compound; symmetry; theory; remark; enthalpy of formation [eV/atom]
NbAu4Ag; P4/mmm; AM05; doubtful: it includes the strain energy of another functional's geometry; -0.10